r2SCAN+rVV10 predicts that the band of the symmetric C-H stretch of CH3 bonded to Ga (2 modes per cell) at the reacting site after the step O-SiMe3* + GaMe3 → O-GaMe2* + SiMe4 (earlier: SiMe3(NMe2) binds at O-H and loses NMe2 as HNMe2) on α-cristobalite SiO2(101) with 4.9 single silanols per nm² (1.6 nm² cell) (remark: such values missed their lab check in r2SCAN+rVV10; the product may have lower forms) has a harmonic freq. (intensity-weighted avg.) of 3024 cm^-1, an anharmonic frequency (Morse estimate) of 2897 cm^-1 and a harmonic wavenumber with deuterium substituted for hydrogen of 2170 cm^-1.